Simulation summary

According to r²SCAN, BeNb2Si3 in Amm2 has a total magnetic moment per atom of 0.00 μ_B/atom.

At the r²SCAN level, BSi in P63/mmc shows a total magnetic moment per atom of 0.00 μ_B/atom.

According to r²SCAN, RaNbO3 in P63/mmc has a total magnetic moment per atom of 0.08 μ_B/atom.

At the r²SCAN level, Au6Ge6Li4Rh in Im-3m shows a total magnetic moment per atom of 0.00 μ_B/atom.

According to r²SCAN+rVV10, Ag2Mg2CdTe4 in P-3m1 has a total magnetic moment per atom of 0.00 μ_B/atom.

At the HSE06+D3 level, SnS (tin(II) sulfide) in Ama2 shows a total magnetic moment per atom of 0.00 μ_B/atom.

According to r²SCAN, Ag6LiMg in Fm-3m has a total magnetic moment per atom of 0.00 μ_B/atom.

At the r²SCAN+rVV10 level, Al2GeSe4 in C2 shows a total magnetic moment per atom of 0.00 μ_B/atom.

According to r²SCAN, montroydite (mercury(II) oxide) has a total magnetic moment per atom of 0.00 μ_B/atom.

According to vdW-DF-cx, GeMg4 in P4/nmm has a total magnetic moment per atom of 0.00 μ_B/atom.

According to r²SCAN, Cu2AuVSe4 in P-42c has a total magnetic moment per atom of 0.00 μ_B/atom.

At the r²SCAN+rVV10 level, Bi2CdIr2Th in P-4m2 shows a total magnetic moment per atom of 0.00 μ_B/atom.

At the HSE level, Zr3SnO8 in Pc shows a total magnetic moment per atom of 0.00 μ_B/atom.

According to r²SCAN+U, NaCuO2 (sodium cuprate(III)) in Pmmn has a total magnetic moment per atom of 0.00 μ_B/atom.

According to r²SCAN, α-CsSb in P212121 has a total magnetic moment per atom of 0.00 μ_B/atom.

According to r²SCAN+rVV10, AgAlBeMgTe4 in I-4 has a total magnetic moment per atom of 0.00 μ_B/atom.